Calculated properties

We ran r2SCAN+rVV10 on a full inhibitor layer of (dimethylamino)dimethyl(octyl)silane (bound by SiMe2(nOct)(NMe2) → SiC12H28N* + ½ H2) on clean Ru(0001) (1.57 nm² cell, 1.9 molecules per nm²) (remark: a molecule has in effect broken; other bonds change too) and found that its diameter of the widest opening once the most weakly held molecule is removed is 2.0 Å.